- Sm₅Zn₄In(105) slab [P4/mmm, tetragonal]: r²SCAN work function 3.47 eV
- Gd₂Ni₇ [R-3m, rhombohedral]: r²SCAN energy of formation -0.31 eV/atom
- Ag₂HgSnTe₃S [Cm, monoclinic], silver antisite on the sulfur site (Ag_{S}): a hydrogen-like model (on r2SCAN+rVV10's band mass) (remark: a hydrogen-like estimate) defect's acceptor level by DD-RSH-CAM, above the valence-band top 0.03 eV, defect's deepest level by DD-RSH-CAM, from the nearer band edge 0.03 eV
- HfCoGe₂ [Pbam, orthorhombic]: GGA-PBEsol bulk modulus 167 GPa